Calculated properties

α-cristobalite SiO2(101) with 4.9 single silanols per nm², band of the bend of NH bonded to Hf and N (the lower in wavenumber of 2 such; one mode per cell) at the reacting site after the step O-HfCl3* + Me2NNH2 → O-HfCl2(NHNMe2)* + HCl (earlier: HfCl4 binds at O-H and loses Cl as HCl), 1.6 nm² cell | PBEsol (remark: not checked against measurements; the product may have lower forms; less sure, as it couples to atoms that were held) | IR band intensity per simulation cell (electric field along the surface normal): 30 km/mol
Si(100)-(2×1):H with one H bonded to each Si of every dimer, band of the bend of CH bonded to two C and Hf (mixed with the C-C stretch of CH bonded to two C and Hf; the highest in wavenumber of 6 such; one mode per cell) at the reacting site after the step Si-H* + Hf(MeCp)2Me(OMe) → Si-Hf(MeCp)2(OMe)* + CH4, simulation cell of 1.2 nm² | r2SCAN+rVV10 (remark: not checked against measurements; the product may have lower forms) | IR band intensity per simulation cell (electric field along the surface normal): 0.0 km/mol
amorphous Si3N4 with 4.3 NH2 and 4.3 NH per nm², band of the antisymmetric N-H stretch of hydrogen-bonded NH2 bonded to Si (one mode per cell) at the reacting site after the step N-H* + Hf(NMe2)4 → N-Hf(NMe2)3* + HNMe2, 1.2 nm² cell | rev-vdW-DF2 (remark: not checked against measurements; one small patch, and a learned potential made the glass; the product may have lower forms) | IR band intensity per simulation cell (electric field along the surface normal): 0.8 km/mol
amorphous InGaZnO₄ surface model (OH coverage = 6.9 nm⁻²), band of the antisymmetric W-F stretch of F bonded to W (one mode per cell) at the reacting site after the step O-H* + WF6 → O-WF5* + HF, simulation cell of 1.2 nm² | r2SCAN+rVV10 (remark: not checked against measurements; one small patch, and a learned potential made the glass; the product may have lower forms) | IR band intensity per simulation cell (electric field along the surface normal): 5.6 km/mol